Computed values

monoclinic HfZr$_{2}$PdNi$_{3}$Sb$_{4}$ (space group Pm, No. 6) by r²SCAN -> mean radius of the first coordination shell around the antimony site 2.811 angstrom
monoclinic Pt$_{2}$SbN$_{3}$ (space group P2$_{1}$, No. 4) by r²SCAN -> mean radius of the first coordination shell around the antimony site 2.117 angstrom
monoclinic Bi$_{2}$Sb$_{2}$Te$_{3}$S$_{3}$ (space group Pm, No. 6) by HSE06+D3 -> mean radius of the first coordination shell around the antimony site 2.867 angstrom
monoclinic Li$_{2}$Se$_{2}$SbPS$_{2}$ (space group Pm, No. 6) by PBEsol -> mean radius of the first coordination shell around the antimony site 2.376 angstrom
Ga5Sb3N5As3 (space group Pm) by PBEsol -> mean radius of the first coordination shell around the antimony site 2.347 angstrom
monoclinic In$_{4}$Sb$_{3}$PS$_{4}$ (space group Cm, No. 8) by PBEsol -> mean radius of the first coordination shell around the antimony site 2.912 angstrom
monoclinic AuAg$_{2}$Sb$_{4}$ (space group C2/m, No. 12) by PBEsol -> mean radius of the first coordination shell around the antimony site 2.999 angstrom